According to HISS, the Sc_Hf-Cu_i complex in baddeleyite-type hafnium oxide (net magnetization 0 μB (q = 0), 1 μB (q = -1), metastable geometry for q = 0) (remark: one charge is never the lowest (negative U); the host also self-traps holes; such values missed their lab check) has a full width at half maximum of the emission band at 0 K for hole capture at charge -1 of 0.56 eV.